{"compound": "gaseous chlorodiethylaluminium (AlEt2Cl)", "system": "Cl atom (bonded to Al), isolated-molecule calculation", "method": "PBEsol ΔSCF on r²SCAN+rVV10 geometries", "remark": "its lab check passed, but lacked some of these elements", "binding energy Eb of the chlorine 2p3/2 level with respect to the vacuum level on a scale anchored to one measured peak [eV]": 205.26, "chemical shift ΔEb of the chlorine 2p3/2 binding energy relative to chlorine bonded to hydrogen in HCl vapour [eV]": -2.13}
{"compound": "WC-type NTa", "system": "Ga substitutional on Ta", "method": "RPBE", "remark": "not checked against measurements", "lowest principal elastic dipole moment (positive sign: defect expands the lattice) [eV]": 0.0, "intermediate principal elastic dipole component (sign convention: positive = expansive) [eV]": 0.0, "largest eigenvalue of the defect force-dipole tensor (positive when the defect expands the lattice) [eV]": 6.1}
{"compound": "asymmetric 48.2° grain boundary (5 -7 1)/(-1 -1 1) (Σ15) in fcc Al", "method": "DFT-r2SCAN", "ΔV/A [Å]": 0.36, "smallest distance between two Al atoms [Å]": 2.61}
{"compound": "skutterudite BaGe₁₂Pt₄", "system": "crystal structure from r2SCAN", "method": "HSE06 + Boltzmann transport with a constant mean free path", "remark": "not checked against measurements", "orbital MR (B ⊥ I, Bλ = 100 T nm, three-axis average) [%]": 5.2, "orbital MR (B ⊥ I, Bλ = 1000 T nm, three-axis average) [%]": 120, "three-axis-averaged longitudinal orbital magnetoresistance at Bλ = 100 T·nm [%]": 2.6, "three-axis-averaged longitudinal orbital magnetoresistance at Bλ = 1000 T·nm [%]": 36}
{"compound": "diamond cubic Si", "space_group": "Fd-3m", "system": "interstitial F next to interstitial O, charge +1, atom: Si with 1 O at 1.61 Å, 1 F at 1.72 Å and 2 Si at 2.30 Å, 1.6 Å from the defect", "method": "HSE06 ΔSCF on r²SCAN geometries", "remark": "such values missed their lab check; one k-point can split like atoms by about 0.3 eV; the frozen core may make Si's shifts 10 to 20% too large", "ΔEB(Si 2p) relative to the perfect crystal [eV]": 2.31}
{"compound": "amorphous Al₂O₃ with 7.2 OH/nm²", "system": "reaction C2H5O* + H2 → C2H6O + H* at a full inhibitor layer of iodoethane (bound by EtI + H* → C2H5* + HI; 4.5 per nm²), cell footprint 1.11 nm²", "method": "ωB97M-V//r²SCAN+rVV10", "remark": "r2SCAN+rVV10 missed its lab check on layers' densities and losses; a lower path may exist; one patch of a glass that a learned potential made; the slab has a lower form", "energy barrier with respect to the adsorbed state [eV]": 1.85, "apparent barrier (transition state vs. separated reactants) [eV]": 1.70}
{"compound": "Si₃H₈* → SiH₃SiH₂SiH₂* + H* on the Si/Ti-terminated C54-TiSi₂(131) surface (lattice parameters a < b < c)", "method": "rev-vdW-DF2", "remark": "it probably has a faster way to split", "breaking Si-H bond distance at the TS [Å]": 1.93, "abs(ν_imag) at the TS, rigid slab [cm⁻¹]": 445, "Bader charge on the adsorbate in the transition state (net) [e]": -1.19, "change in forward activation energy on including zero-point energy [eV]": -0.09}
{"compound": "zincblende GeSi", "system": "Ga-vacancy pair (Ga_{Si}–v_{Si}), atomically ordered alloy, net magnetization 0 μB/cell (q = -1), 1 μB/cell (q = -2)", "method": "HISS", "remark": "the same atoms are lower as another defect; the spin is unsure; the pair isn't bound at some charges", "mass-weighted displacement ΔQ between charge states -1 and -2 [amu^½ Å]": 2.53, "largest shift in atomic position between the relaxed -1 and -2 charge states [Å]": 0.13}
{"compound": "non-polar orthorhombic Hf₀.₅Zr₀.₅O₂ (space group Pbcn) co-doped with 6.25 cat.% Sc and 6.25 cat.% Ta", "system": "no applied stress, one SQS realization with cell contents Hf₁₄Zr₁₄Sc₂Ta₂O₆₄", "method": "DFT-PBEsol", "remark": "not checked against measurements", "smallest pseudocubic lattice constant [Å]": 4.923, "length of the middle pseudocubic axis [Å]": 5.192, "long-axis lattice parameter of the pseudocubic cell [Å]": 5.696}
{"compound": "gaseous CoMe(CO)", "system": "name: carbonyl(methyl)cobalt", "method": "binary-encounter-Bethe (BEB) theory on Hartree-Fock orbitals with an ωB97M-V threshold", "remark": "not checked against measurements; Hartree-Fock's electronic state may differ from DFT's", "total electron impact ionisation cross-section at 10 eV [Å²]": 0.128, "total electron impact ionisation cross-section at 12 eV [Å²]": 0.425, "total electron impact ionisation cross-section at 15 eV [Å²]": 1.05, "total electron impact ionisation cross-section at 20 eV [Å²]": 2.64, "total electron impact ionisation cross-section at 30 eV [Å²]": 5.25, "total electron impact ionisation cross-section at 50 eV [Å²]": 7.62}
{"compound": "reaction Ir(C2H4)(Cp)* → Ir(C2H4)* + (Cp)* on Ir(111)", "method": "harmonic transition-state theory on rev-vdW-DF2", "remark": "this method missed its lab check on barriers; the barrier may be far too high, as the path may not begin at the reactant's lowest pose; DFT didn't follow the whole path", "log₁₀ of the forward rate constant kf (s⁻¹) at 200 °C": 5.0, "log₁₀ of the forward rate constant kf (s⁻¹) at 300 °C": 6.3, "log₁₀ of the forward rate constant kf (s⁻¹) at 400 °C": 7.3, "log10 of the reverse reaction rate per site in s⁻¹ at unit coverages and 300 °C": 2.5}
{"compound": "cubic O₃Y₂", "space_group": "Ia3̄", "system": "Cu interstitial", "method": "r²SCAN with HSE06 band edges", "remark": "a lower state may be missing; the carriers may be the host's own; such peaks were too low in GaN", "luminescence peak if a centre of charge +2 captures an electron radiatively [eV]": 2.71}
{"compound": "isolated system of two neutral osmium atoms", "system": "most stable electronic state found", "method": "scalar-relativistic r²SCAN", "HOMO energy at 0.45 Å [eV]": -2.91, "HOMO energy at 0.5 Å [eV]": -3.52, "HOMO energy at 0.6 Å [eV]": -3.99, "HOMO energy at 0.7 Å [eV]": -3.64, "HOMO energy at 0.8 Å [eV]": -3.71, "HOMO energy at 0.9 Å [eV]": -4.04}
{"compound": "La adatom on LaSi₂(101) (ThSi₂-type, Si-terminated)", "system": "non-reconstructed surface", "method": "PBEsol + transition-state theory with r²SCAN vibrations", "remark": "the same calculation in r2SCAN missed its lab check on pure metals' adatoms; its lowest form is Si vacancy plus Si adatom plus La adatom; a lower path may exist; a lower form of the defect may exist; another, rearranged cut of this plane is lower; this ideal face wouldn't be stable in equilibrium", "log10 of the single-defect diffusivity in the [010] direction in cm² s⁻¹ at 300 °C": -19.1, "log10(δD_s / cm³ s⁻¹) at 100 °C along [010], stoichiometric crystal": -38.5, "log10(δD_s / cm³ s⁻¹) at 300 °C along [010], stoichiometric crystal": -28.7, "log10(δD_s / cm³ s⁻¹) at 400 °C along [010], stoichiometric crystal": -25.9}
{"compound": "disordered RuO₂/Ru(0001) with 3.8 OH nm⁻², a stand-in for ruthenium's native oxide", "system": "reaction OH* + BuSH → SBu* + H2O (BuSH = butanethiol), cell footprint 1.57 nm²", "method": "RPBE//r²SCAN+rVV10", "remark": "r2SCAN+rVV10 missed its lab check on barriers; its electronic state is in doubt; one patch of a glass that a learned potential made", "energy barrier with respect to the adsorbed state [eV]": 0.68, "apparent barrier (transition state vs. separated reactants) [eV]": 0.73}
{"compound": "HCl/Ge(100) at a coverage of 3.1 HCl per nm², starting from the clean p(2×2) buckled-dimer surface", "system": "simulation cell with a 1.28 nm² cross-section parallel to the surface", "method": "HSE06//r²SCAN+rVV10", "remark": "r2SCAN+rVV10 missed its lab check on level shifts", "surface-modification-induced change in vacuum level relative to the electrostatic potential at the slab center [eV]": 0.95}
{"compound": "CH₂OH_ads → HCHO_ads + H_ads on aluminum-terminated Al₃Ta(110)", "method": "harmonic transition-state theory on RPBE//rev-vdW-DF2", "log₁₀ of the forward rate constant kf (s⁻¹) at 200 °C": 7.0, "log₁₀ of the forward rate constant kf (s⁻¹) at 300 °C": 8.0, "log₁₀ of the forward rate constant kf (s⁻¹) at 400 °C": 8.7}
{"compound": "gaseous WCl4(SMe2)", "system": "name: tetrachloro(dimethyl sulfide)tungsten", "method": "ωB97M-V//ωB97X-D3(BJ)", "remark": "not checked against measurements", "EA (adiabatic) [eV]": 2.16}
{"compound": "Si–O bond cleavage in Si(OH)F₂-OSiH₃ (a cluster model of SiO₂) by F⁻ in aqueous solution", "system": "plus 6 explicit H2O, etchant conc. 1 M, proceeding associatively", "method": "ωB97M-V/C-PCM//B3LYP-D4", "remark": "this method missed its lab check", "reactant-complex free energy at 25 °C, referenced to the free reactants [kJ mol⁻¹]": 6.4, "free energy of intermediate 1 (adduct) at 25 °C with respect to the separated reactants [kJ mol⁻¹]": -18.7, "G_rel(TS2) at 25 °C (Si–O bond making, isolated reactants = 0) [kJ mol⁻¹]": 7.6, "ΔG(separated reactants → adduct Int2) at 25 °C [kJ mol⁻¹]": -0.6, "G(INT3, adduct) − G(separated reactants) at 25 °C [kJ mol⁻¹]": 37.7, "ΔG(INT4) vs. separated reactants (adduct, 25 °C) [kJ mol⁻¹]": 16.0}
{"compound": "Mo(PF₃)₂ on the (110) surface of molybdenum", "method": "rev-vdW-DF2", "remark": "some starts fell apart, so it may be short-lived", "net Bader charge of the adsorbate [e]": -0.67, "ΔΦ upon adsorption (1 adsorbate per 1.12 nm²) [eV]": 0.21, "ω_max of the adsorbate (harmonic) [cm⁻¹]": 784}
{"compound": "the gas-phase reaction GeMe3(NCO) → GeMe3 + NCO", "method": "PBE0-D3(BJ)", "Ge-L bond length in the reactant (L = leaving ligand, bound through N) [Å]": 1.855, "sum of Wiberg-Mayer bond orders to the leaving ligand": 0.75, "relaxed force constant of the bond that breaks [N/m]": 271, "net Bader charge on the leaving group in the reactant [e]": -0.69, "unrelaxed electronic dissociation energy [kJ mol⁻¹]": 452}
{"compound": "4H-CSi", "system": "B substitutional on C, 4H polytype, carbon k site, 0 charge state, spin-1/2, approximate point group C1", "method": "r²SCAN on HSE06 geometries", "net unpaired spin on all boron atoms combined [electrons]": 0.29, "net unpaired spin on all carbon atoms combined [electrons]": 0.53, "net unpaired spin on all silicon atoms combined [electrons]": 0.17}
{"compound": "MoSi₂", "space_group": "I4/mmm", "system": "(103) surface plane, axes: 3.2 × 3.2 × 7.9 Å", "method": "RPBE//rev-vdW-DF2", "remark": "not checked against measurements", "workfunction [eV]": 4.44, "expt.": "MoSi2 (I4/mmm): work function 4.73 eV"}
{"compound": "bare wurtzite ZnO(10-10)", "system": "reaction Zn* + 2 HCl(g) + 2 NMe3(g) → Zn vacancy holding 2 H + ZnCl2(NMe3)2(g) at a top Zn atom (originally bonded to 3 O), 1.34 nm² cell", "method": "ωB97M-V//r²SCAN+rVV10", "remark": "not checked against measurements", "overall energy of reaction per atom etched [eV]": -3.41}
{"compound": "surface reaction MoO₂(NH₃)Cl₂(ads) → MoO₂Cl₂(ads) + NH₃(ads) on Mo/N-terminated β-Mo₂N(001)", "method": "r²SCAN+rVV10//rev-vdW-DF2", "remark": "this method puts whole depositions too far uphill; the program warned about an electronic state", "reaction energy relative to isolated adsorbed species, without coadsorbate interactions [eV]": -0.11}
{"compound": "AlN(0001), with NH2 on three in four of the top Al atoms and NH3 on the rest", "system": "reaction N-H* + HfCpCl3 → N-HfCl3* + CpH (HfCpCl3 = trichloro(cyclopentadienyl)hafnium), 1.00 nm² cell, gas at 10 Pa", "method": "transition-state theory on rev-vdW-DF2//r²SCAN+rVV10", "remark": "this method missed its lab check on sticking probabilities; the polar slab has an unscreened field; the saddle may be that of another motion; with estimated vibrations", "log10 of net reaction events per site per second at 150 °C, disregarding competing reactions": -16.1, "log10 of net reaction events per site per second at 250 °C, disregarding competing reactions": -13.6, "log10 of net reaction events per site per second at 350 °C, disregarding competing reactions": -11.9, "log10 of net reaction events per site per second at 450 °C, disregarding competing reactions": -10.7}
{"compound": "the reaction CHC* → CH* + C* on Si-terminated TiSi(210) (axes b < c < a)", "method": "RPBE//rev-vdW-DF2", "remark": "the surface itself rearranges", "activation energy from the adsorbed reactant [eV]": 1.21}
{"compound": "zincblende GaP", "system": "N substitutional on P, neutral charge state", "method": "r²SCAN + T-matrix and Boltzmann transport", "remark": "this method missed its lab check", "lattice thermal conductivity (LTC) with 1 × 10^17 defects/cm^3 at T = 300 K [W m-1 K-1]": 104, "lattice thermal conductivity κL (300 K, 1e18 defects/cm³) [W m-1 K-1]": 103, "κph (T = 300 K, n_def = 1 × 10¹⁹ cm⁻³) [W m-1 K-1]": 100, "lattice thermal conductivity (LTC) with 1 × 10^20 defects/cm^3 at T = 300 K [W m-1 K-1]": 79.7, "phonon thermal conductivity at 300 K and a defect density of 1 × 10²¹ cm⁻³ [W m-1 K-1]": 40.7}
{"compound": "isolated Al⁰–Sr⁰ atom pair", "system": "state: lowest found, energy reference: free atoms", "method": "scalar-relativistic LDA", "remark": "not checked against measurements", "V(r = 1.1 Å) [eV]": 73.77, "V(r = 1.2 Å) [eV]": 50.82, "V(r = 1.3 Å) [eV]": 34.92, "V(r = 1.4 Å) [eV]": 24.16, "V(r = 1.5 Å) [eV]": 16.91, "V(r = 1.6 Å) [eV]": 12.02}
{"compound": "bixbyite In2O3", "space_group": "Ia-3", "system": "vacancy of In, on the In site with 6 O neighbours at a mean 2.19 Å, net spin 0 μB at charge -1 and 1 μB at charge -2, in a metastable form at charge -1", "method": "HISS", "remark": "one charge is never the lowest (negative U); a lower electronic state was found; one vibration describes it poorly; such barriers missed their lab check, and real ones can be far lower", "classical barrier for electron capture at charge state -1 (configuration-coordinate diagram) [eV]": 1.12}
{"compound": "Zr(OH)₄(H₂O)₂(aq) + H⁺ + C₂F₃O₂⁻ = Zr(C₂F₃O₂)(OH)₃(H₂O)₂(aq) + H₂O", "system": "ligand, in any protonation state: trifluoroacetate", "method": "LC-ωPBE-D3(BJ)/SMD//B3LYP-D4 with no outer waters and a literature proton hydration energy", "remark": "not checked against measurements, and ωB97M-V/SMD's mean absolute error on binding constants is 8.1 log units", "log10(Keq) at T = 25 °C": 8.5}
{"compound": "wurtzite GaN", "system": "Zn substitutional on Ga", "method": "DFT-r2SCAN", "Bader charge on Zn for defect charge state q = -1 [e]": 1.12}